* InN (P6₃/mmc): GFN1-xTB (tight binding) B0 110 GPa; vs experiment: InN (wurtzite, P63mc): bulk modulus 125.5 GPa (fitted with unusually high pressure derivative 12.7, angle-dispersive X-ray diffraction)
* rock salt SnS: DFT-LDA B0 64 GPa; vs experiment: SnS (alpha): bulk modulus 36.6 GPa